| compound | symmetry | functional | result |
|---|---|---|---|
| Si2Te | Cmcm | HSE06 with spin-orbit coupling | SOC-included electronic gap at the HSE06 level 0.00 eV; topological gap (HSE06) 0.00 eV |
| ordered GaSb0.125As0.875 | F-43m | HSE06 with spin-orbit coupling | SOC-included electronic gap at the HSE06 level 0.76 eV; E_inv (HSE06, negative for inverted bands) 0.76 eV |
| Y2TeSe2 | Pnma | HSE06 with spin-orbit coupling | SOC-included electronic gap at the HSE06 level 0.69 eV; E_inv (HSE06, negative for inverted bands) 0.92 eV; topological gap (HSE06) 0.00 eV |
| TiSe5 | Cmcm | HSE06 with spin-orbit coupling | SOC-included electronic gap at the HSE06 level 0.12 eV |